Simulation summary

Q: What does HSE06+D3(BJ) give for Sn2VS6 (R-3)?
A: The formation energy from the elements is -0.64 eV per atom.

Task: estimate the r2SCAN result for A15 molybdenum.
Answer: DOS within ~0.2 eV of E_F 0.517 states/eV per atom